First-principles data

compound & symmetry & case & functional & remark & result \\
\hline
Al6AgNiRu2 & C2 & - & vdW-DF & - & density of states within about 0.4 eV of the Fermi energy 0.220 states/eV per atom \\
Si7C5 & Pm & neutral C monovacancy (site 5 of 5), calculated in a cell of 24 atoms & GFN1-xTB (tight binding) & - & density of states within about 0.4 eV of the Fermi energy 0.216 states/eV per atom \\
Sc5SiS5 & C2/m & - & r2SCAN+SOC & - & density of states within about 0.4 eV of the Fermi energy 0.218 states/eV per atom \\
Zn3Al & I4/mmm & neutral Zn vacancy (site 1 of 2), 32-atom cell & HSE12s & - & density of states within about 0.4 eV of the Fermi energy 0.273 states/eV per atom \\
trinickel carbide & R-3c & - & hybrid DFT (HSE06) & - & density of states within about 0.4 eV of the Fermi energy 0.365 states/eV per atom \\
Al7AgCa2 & P4mm & neutral Al monovacancy (site 3 of 5), calculated in a cell of 40 atoms & DFT (r2SCAN) & - & density of states within about 0.4 eV of the Fermi energy 0.273 states/eV per atom \\
Al4GaRhSc & P4/mmm & neutral Ga self-interstitial, calculated in a cell of 28 atoms & DFT (r2SCAN) & doubtful: a label or description may not fit the structure that was computed & density of states within about 0.4 eV of the Fermi energy 0.337 states/eV per atom \\
Ge3Si5C6 & Cm & neutral Si-on-Ge antisite defect (next to 2 C), calculated in a cell of 42 atoms & GFN1-xTB (tight binding) & - & density of states within about 0.4 eV of the Fermi energy 0.082 states/eV per atom \\
WNi7 & P-6m2 & Pt substituting for Ni (site 2 of 3), 1 in 21 & DFT-PBEsol & - & density of states within about 0.4 eV of the Fermi energy 1.305 states/eV per atom \\
Sn2CuAu8 & Immm & neutral interstitial C, calculated in a cell of 33 atoms & DFT (r2SCAN) & - & density of states within about 0.4 eV of the Fermi energy 0.292 states/eV per atom \\
Fe2Co3Ga & P2/m & - & OFR2 & - & density of states within about 0.4 eV of the Fermi energy 0.423 states/eV per atom; spin polarization ratio near the Fermi energy -8.67 %; maximum site-projected spin moment 2.843 μB \\
HfTiAg2 & P4mm & Nb substituting for Hf, 1 in 8 & DFT (r2SCAN) & - & density of states within about 0.4 eV of the Fermi energy 0.550 states/eV per atom \\